First-principles data

Mg5ZnS6 [Cmmm], neutral Mg vacancy (VMg) (site 2 of 3), 24-site supercell
functional: LDA
remark: doubtful: the moment doesn't fit the electron count, so bands are partly filled on this k-mesh
net spin moment of the cell: 0.647 μB
largest spin moment on one atom: 0.106 μB